Calculated properties

[rev-vdW-DF2//r2SCAN+rVV10] bulk crystalline MnCl2 (R-3m), etch reaction MnCl2(s) + 2 iPrOH(g) → Mn(OiPr)2(g) + 2 HCl(g) (remark: only r2SCAN+rVV10 has a lab check's verdict): overall reaction energy per atom removed = 3.37 eV
[RPBE//r2SCAN+rVV10] fluorinated monoclinic ZrO2(-111), with 18.0 F per nm², reaction Zr* + 4 F* + Hdmae(g) → Zr vacancy + ZrF3(dmae)(g) + HF(g) (dmae = 2-dimethylaminoethoxide) at a top Zr atom (originally bonded to 6 F; already out on the surface, 6.4 Å from its lattice site), in a rebuilt form of the surface, 1.33 nm² cell (remark: r2SCAN+rVV10 missed its lab check on which materials etch; the surface has many rebuilt forms, and lower ones may exist; the surface is metastable, as it has a lower form): overall reaction energy per atom removed = 1.08 eV
[ωB97M-V//r2SCAN+rVV10] AgCl (100) surface, reaction Ag* + Cl* + HCOOH(g) → Ag vacancy + Ag(HCOO)(g) + HCl(g) at a top Ag atom (originally bonded to 4 Cl), 1.81 nm² surface cell (remark: r2SCAN+rVV10 missed its lab check on which materials etch; the whole slab distorted, so it may not be the real surface): overall reaction energy per atom removed = 3.72 eV
[ωB97M-V//r2SCAN+rVV10] (0001) surface of fluorinated α-Al2O3, 10.2 F atoms/nm², reaction Al* + 3 F* + 2 Hdmae(g) → Al vacancy + AlF(dmae)2(g) + 2 HF(g) (dmae = 2-dimethylaminoethoxide) at a top Al atom (originally bonded to 3 F and 3 O), 1.37 nm² supercell with the surface rebuilt (remark: r2SCAN+rVV10 missed its lab check on which materials etch; the surface has many rebuilt forms, and lower ones may exist): overall reaction energy per atom removed = 3.56 eV
[r2SCAN+rVV10] bulk crystalline SrF2 (Fm-3m), etch reaction SrF2(s) + 2 CH3OH(g) → Sr(OCH3)2(g) + 2 HF(g): overall reaction energy per atom removed = 6.06 eV
[ωB97M-V//r2SCAN+rVV10] HfF4 (-111) surface, reaction Hf* + 4 F* + HCl(g) → Hf vacancy + HfF3Cl(g) + HF(g) at a top Hf atom (originally bonded to 6 F), 1.78 nm² surface cell (remark: r2SCAN+rVV10 missed its lab check on which materials etch): overall reaction energy per atom removed = 3.13 eV
[r2SCAN+rVV10] Fe(110) carrying one adatom, reaction Fe* + 2 HCl(g) + 2 N2H4(g) → FeCl2(N2H4)2(g) + H2(g) at the added Fe atom (originally bonded to 4 Fe), 1.44 nm² surface cell (remark: not checked against measurements): overall reaction energy per atom removed = -2.54 eV
[RPBE//r2SCAN+rVV10] bulk BaF2 (Fm-3m), etch reaction BaF2(s) + C2H6(g) → BaF(C2H5)(g) + HF(g) (remark: only r2SCAN+rVV10 has a lab check's verdict): overall reaction energy per atom removed = 5.69 eV